Simulation summary

| Compound | Space group | System | Functional | Remark | Result |
|---|---|---|---|---|---|
| Ni5Pt2Fe2 | - | (100) film, ~12 Å thick, indexed on the ordered crystal's axes | DFT (r2SCAN) | - | net magnetic moment 1.2 μB/atom |
| Hg2PdRb2Cl8 | C2/m, No. 12 | S replacing Cl (SCl) (1-fold site), substituted fraction x = 1/16 | hybrid DFT (HSE06) | - | lattice constant a 11.85 Å; lattice constant b 7.057 Å; lattice constant c 10.19 Å; mean distance from the doped site to its nearest neighbour 2.305 Å; change in volume per atom 0.285 % |
| AgBS2 | - | (001) film, film thickness ~9 Å, plane indexed on the ordered lattice, Te replacing the outermost S atoms | TASK | - | ionization energy 5.9 eV |
| Ni2VSi3 | R3m, No. 160 | - | DFT-PBEsol | - | density of states within about 0.4 eV of the Fermi level 0.523 states/eV per atom |
| Fe3PtNi8 | P2/m | neutral Pt-on-Ni antisite (site 5 of 5), 24-atom cell | DFT-PBEsol | - | density of states within about 0.4 eV of the Fermi level 0.903 states/eV per atom; spin polarisation near the Fermi level -57.11 %; net spin moment of the cell 27.97 μB; largest spin moment on one atom 2.903 μB |
| U2PN2 | P-3m1 | (10-11) surface, 8.7 Å film | optPBE-vdW | - | work function 2.6 eV |
| ordered ScTe0.5Se0.5 | P-6m2, No. 187 | neutral C interstitial (C_i), 48-atom cell, chemical potentials of the pure elements | r2SCAN+rVV10 | - | formation energy 1.8 eV |
| Ta2Ti(110) surface | I4/mmm, No. 139 | 7.0 Å thick layer | PBEsol+SOC | - | surface energy 2.4 J/m2 |
| SnTaSe2 | P-6m2, No. 187 | Bi replacing Sn (BiSn), substituted fraction x = 1/9 | DFT (r2SCAN) | doubtful | substitution energy -0.1 eV |
| GeS2 | Fdd2 | I substituting for S (site 2 of 3), 1 in 24 | DFT-PBEsol | - | net spin moment of the cell 1 μB; largest spin moment on one atom 0.200 μB |
| Ga2FeY8 | C2/m, No. 12 | - | DFT (LDA) | - | density of states within about 0.4 eV of the Fermi level 1.029 states/eV per atom |
| Sc3CP(110) surface | Cmcm, No. 63 | 10.0 Å thick layer | DFT (r2SCAN) | - | work function 3.4 eV |
| SnAg3 | I4/mmm, No. 139 | - | DFT (LDA) | - | density of states within about 0.4 eV of the Fermi level 0.297 states/eV per atom |
| CaRh3Sn2 | P6mm | neutral Rh vacancy, 36-atom cell | DFT (r2SCAN) | - | density of states within about 0.4 eV of the Fermi level 0.469 states/eV per atom |
| PdRb3F5 | P4/mbm, No. 127 | Br replacing F (BrF) (next to 4 Rb), substituted fraction x = 1/20 | SevenNet-0+D3(BJ) (machine-learned potential) | - | substitution energy 1.9 eV |
| PdAu4Ag4 | I4/mmm | Pt substituting for Ag, 1 in 12 | hybrid DFT (HSE06) | - | density of states within about 0.4 eV of the Fermi level 0.232 states/eV per atom |